Task: estimate the LDA result for CuNi2O3 in I4/mmm.
Answer: density of states within about 0.2 eV of the Fermi level 0.862 states/eV per atom and largest spin moment on one atom 0.000 μB

Task: estimate the PBEsol result for SrZr₃O₆ in R32 (using the SrTi₃O₆ cell parameters).
Answer: density of states within about 0.2 eV of the Fermi level 0.614 states/eV per atom

Q: What does PBE+D3(BJ) give for FeTaS₄ in P6̄m2 ((0001) plane strained biaxially by -3%)?
A: The density of states within about 0.2 eV of the Fermi level is 0.610 states/eV per atom, the spin polarisation near the Fermi level is -12.93 %, the largest spin moment on one atom is 1.448 μB, the energy relative to the unstrained cell is 22.83 meV/atom and the mean in-plane stress, positive in tension is -7.368 GPa.

Task: estimate the PBE result for rock salt ZrC.
Answer: density of states within about 0.2 eV of the Fermi level 0.153 states/eV per atom, mean Fermi velocity 5.573 10⁵ m/s, shear modulus (Hill average) 161.8 GPa, Young's modulus (Hill average) 390.8 GPa, elastic constant C11 461.1 GPa and elastic constant C12 103.9 GPa
In experiments on it, the shear modulus is 163.5 GPa (isotropic average), the Young's modulus is 400 GPa (298 K), the C11 is 472 GPa (cubic, single crystal, 298 K) and the C12 is 98.7 GPa (single crystal, 298 K, carbon-deficient, ZrC0.89 to ZrC0.94).

Q: What does PW91 give for AuCuO₂ in R3̄m?
A: The density of states within about 0.2 eV of the Fermi level is 0.501 states/eV per atom and the mean Fermi velocity is 3.229 10⁵ m/s.

Task: estimate the PBE result for CoFe2 in Fmmm (-2% biaxial strain in the (001) plane) (remark: doubtful).
Answer: density of states within about 0.2 eV of the Fermi level 0.646 states/eV per atom

Q: What does WC give for Cr2HfZrN4 in P2/m?
A: The density of states within about 0.2 eV of the Fermi level is 0.231 states/eV per atom, the spin polarisation near the Fermi level is -81.81 % and the largest spin moment on one atom is 2.051 μB.

Q: What does rev-vdW-DF2 give for NbW2Mo3 in C2/m (+1.6% biaxial strain in the (010) plane)?
A: The density of states within about 0.2 eV of the Fermi level is 0.475 states/eV per atom.

Task: estimate the PBE+D3(BJ) result for ordered VSSe₀.₅Te₀.₅ in P3m1 (using the Sn₂S₂SeTe cell parameters).
Answer: density of states within about 0.2 eV of the Fermi level 1.141 states/eV per atom, spin polarisation near the Fermi level 82.25 % and largest spin moment on one atom 1.463 μB

Task: estimate the revPBE result for Fe2Ni in P-3m1 (+0.75% biaxial strain in the (10-10) plane).
Answer: density of states within about 0.2 eV of the Fermi level 1.181 states/eV per atom, mean Fermi velocity 2.722 10⁵ m/s, spin polarisation near the Fermi level -57.13 % and largest spin moment on one atom 2.510 μB

Task: estimate the LAK result for ScAuGa in P6₃mc ((0001) plane strained biaxially by +1.6%).
Answer: density of states within about 0.2 eV of the Fermi level 0.596 states/eV per atom

Task: estimate the PBE result for Hf₂Nb₃CN₄ in Immm.
Answer: density of states within about 0.2 eV of the Fermi level 0.413 states/eV per atom